Calculated properties

Within ωB97X-D3(BJ), the reactant adduct in the vapor-phase protolysis step BBr2OCH3 + CH3OH → BBr(OCH3)2 + HBr (spin-zero state) is found to have a B–Br separation for the bond that undergoes scission in the reaction of 2.01 Å, a Mayer bond index of the B-Br bond that the reaction cleaves of 1.13, a H–O separation for the bond that undergoes scission in the reaction of 0.97 Å, a Mayer bond index of the H-O bond that the reaction cleaves of 0.91, a B-O bond distance (bond that forms during the reaction) of 1.59 Å and a MBO of the B–O bond that forms in the reaction of 0.72.
the gas-phase ligand exchange BBr3 + Al(C2H5)3 → BBr2CH2CH3 + Al(C2H5)2Br was studied in ωB97X-D3(BJ), where its B–Br bond distance (reacting bond, first reactant) equals 1.89 Å, its B–Br Mayer bond order in the first reactant (reacting bond) equals 1.38, its q_Hirshfeld(B) in the first reactant equals 0.09 e, its bond distance d(Al–C) (reactant 2, reacting bond) equals 1.96 Å, its Mayer bond order of the reacting Al-C bond in the second reactant equals 1.03 and its charge on the aluminum centre in the second reactant by Hirshfeld partitioning equals 0.57 e.